1. Sr2MnGaO5 (P4/mmm, tetragonal): r²SCAN+U density ρ 5.51 g/cm3, decomposition energy (negative if stable) 95 meV per atom
2. KScBr4 (C2/c, monoclinic): r²SCAN theoretical smallest direct gap 3.30 eV
3. Hg3Ga6S11 (P1, triclinic): r²SCAN density ρ 4.90 g/cm3, decomposition energy (negative if stable) 31 meV per atom, cohesive energy 3.19 eV atom⁻¹
4. ThRu2Ge2 (I4/mmm, tetragonal): r²SCAN ΔH_f -0.74 eV atom⁻¹